Ga5AlSb3As3 (P3m1)
functional: DFT-LDA
formation energy: -0.20 eV atom⁻¹

Ag3Cd2BiO6 (C2/m)
functional: MACE-MPA-0 (machine-learned potential)
lowest zone-centre optic mode frequency (negative when imaginary): 33.18 cm-1